Calculated properties

* bare InP(110), surface P atom (bonded to 3 In, and to Si of the adsorbate; 0.3 Å below the adsorbate-free surface's top heavy atom) beside the adsorbed product of the step Si2Cl6 → SiCl3* + SiCl3* (SiCl3 = trichlorosilyl), coverage 0.68 per nm²: HSE06 ΔSCF on r2SCAN+rVV10 geometries (remark: its lab check passed, but had no case like this; the product may have lower forms) P 2p3/2 core ionization energy (relative to the vacuum level of the surface with no adsorbate, calibrated using one experimental peak) 134.21 eV, P 2p3/2 binding energy shift relative to the substrate peak 0.87 eV
* pristine monoclinic ZrO2(-111), P atom (in Cl2P; bonded to 2 Cl, and to O of the surface) of reacted PCl3 (split into Cl2P (on O and Zr) and Cl (on Zr)), coverage 0.75 per nm²: r2SCAN ΔSCF on r2SCAN+rVV10 geometries (remark: its lab check passed, but had no case like this; other products may be lower) P 2p3/2 core ionization energy (relative to the vacuum level of the surface with no adsorbate, calibrated using one experimental peak) 138.36 eV
* pristine monoclinic HfO2(-111), P atom (in Cl2P; bonded to 2 Cl, and to O of the surface) of reacted PCl3 (split into Cl2P (on Hf and O) and Cl (on Hf)), coverage 0.76 per nm²: r2SCAN ΔSCF on r2SCAN+rVV10 geometries (remark: its lab check passed, but had no case like this; other products may be lower) P 2p3/2 core ionization energy (relative to the vacuum level of the surface with no adsorbate, calibrated using one experimental peak) 138.58 eV
* bare Ru(0001) surface, P atom (bonded to 3 O and C) of intact adsorbed BuPO3H2, coverage 0.63 per nm²: RPBE ΔSCF on r2SCAN+rVV10 geometries (remark: its lab check passed, but had no case like this) P 2p3/2 BE (vs. EF, one-point calibration to experiment) 133.69 eV
* clean Si-Co-Si trilayer-terminated CoSi2(111), P atom (bonded to 3 Si and Co of the surface) of reacted PCl3 (split into P (on Co and Si), 2 × Cl (on Si) and Cl (on Co and Si)), coverage 0.91 per nm²: RPBE ΔSCF on r2SCAN+rVV10 geometries (remark: its lab check passed, but had no case like this; other products may be lower) P 2p3/2 BE (vs. EF, one-point calibration to experiment) 129.32 eV